Simulation summary

Ge4Se9 (Pca21)
functional: r2SCAN+rVV10
in-plane effective electron mass m*_e,∥: 0.73 m_0
electron effective mass for density of states calculations: 1.1 m_0
effective density of states in the conduction band at 300 K: 2.7e+19 cm⁻³
ΔE to next CB: 0.03 eV
hole effective mass: 1.7 m_0
effective mass of holes within the layers: 1.2 m_0

Cl2 Cr1 O2 V1 (Pmm2)
functional: r2SCAN+U+rVV10
in-plane effective electron mass m*_e,∥: 3.6 m_0
electron effective mass for density of states calculations: 5.8 m_0
effective density of states in the conduction band at 300 K: 3.5e+20 cm⁻³
energy separation to the next conduction band of the same spin: 0.68 eV
spin splitting between the conduction band edges: 0.04 eV
hole effective mass: 5.9 m_0

Hf1 S3 Sn1 (P2_1/m)
functional: r2SCAN+rVV10
in-plane effective electron mass m*_e,∥: 0.67 m_0
electron effective mass for density of states calculations: 1.7 m_0
effective density of states in the conduction band at 300 K: 5.4e+19 cm⁻³
ΔE to next CB: 0.29 eV
hole effective mass: 0.42 m_0
effective mass of holes within the layers: 0.33 m_0

Br1 H2 O2 Y1 (P2_1/m)
functional: r2SCAN+rVV10
in-plane effective electron mass m*_e,∥: 1.4 m_0
electron effective mass for density of states calculations: 1.2 m_0
effective density of states in the conduction band at 300 K: 3.5e+19 cm⁻³
ΔE to next CB: 0.71 eV
hole effective mass: 1.6 m_0
effective mass of holes within the layers: 1.1 m_0

C4H7LiO2 (P21/c)
functional: r2SCAN+rVV10
in-plane effective electron mass m*_e,∥: 2.3 m_0
electron effective mass for density of states calculations: 3.7 m_0
effective density of states in the conduction band at 300 K: 1.8e+20 cm⁻³
ΔE to next CB: 0.19 eV
hole effective mass: 30 m_0
effective mass of holes within the layers: 21 m_0

C3H4FeO5 (Pc)
functional: r2SCAN+U+rVV10
in-plane effective electron mass m*_e,∥: 9.5 m_0
electron effective mass for density of states calculations: 11 m_0
effective density of states in the conduction band at 300 K: 9.6e+20 cm⁻³
energy separation to the next conduction band of the same spin: 0.01 eV
effective mass of holes within the layers: 39 m_0
density-of-states mass m_d* for holes: 21 m_0

S3 Ta1 (P2_1/m)
functional: r2SCAN+rVV10
in-plane effective electron mass m*_e,∥: 0.63 m_0
electron effective mass for density of states calculations: 0.87 m_0
effective density of states in the conduction band at 300 K: 2e+19 cm⁻³
ΔE to next CB: 0.65 eV
hole effective mass: 0.91 m_0
effective mass of holes within the layers: 0.83 m_0

Na1 O2 Se1 (P2/c)
functional: r2SCAN+rVV10
in-plane effective electron mass m*_e,∥: 0.68 m_0
electron effective mass for density of states calculations: 3.7 m_0
effective density of states in the conduction band at 300 K: 1.8e+20 cm⁻³
ΔE to next CB: 0.01 eV
hole effective mass: 2.0 m_0
effective mass of holes within the layers: 1.4 m_0

DyErSe2Br2 (Pmm2)
functional: r2SCAN+rVV10
in-plane effective electron mass m*_e,∥: 0.91 m_0
electron effective mass for density of states calculations: 1.3 m_0
effective density of states in the conduction band at 300 K: 3.9e+19 cm⁻³
ΔE to next CB: 0.06 eV
hole effective mass: 0.77 m_0
effective mass of holes within the layers: 0.51 m_0

Ca2EuI6 (C2/m)
functional: r2SCAN+rVV10
in-plane effective electron mass m*_e,∥: 0.56 m_0
electron effective mass for density of states calculations: 0.55 m_0
effective density of states in the conduction band at 300 K: 1e+19 cm⁻³
energy separation to the next conduction band of the same spin: 0.42 eV
spin splitting between the conduction band edges: 0.27 eV
hole effective mass: 25 m_0

Y[B(OH)4](SO4)·2H2O (P-1)
functional: r2SCAN+rVV10
in-plane effective electron mass m*_e,∥: 0.61 m_0
electron effective mass for density of states calculations: 0.59 m_0
effective density of states in the conduction band at 300 K: 1.1e+19 cm⁻³
ΔE to next CB: 0.44 eV
hole effective mass: 6.7 m_0
effective mass of holes within the layers: 4.8 m_0

frolovite (Ca[B(OH)4]2)
functional: r2SCAN+rVV10
in-plane effective electron mass m*_e,∥: 0.56 m_0
electron effective mass for density of states calculations: 0.54 m_0
effective density of states in the conduction band at 300 K: 9.8e+18 cm⁻³
ΔE to next CB: 1.48 eV
hole effective mass: 4.1 m_0
effective mass of holes within the layers: 3.4 m_0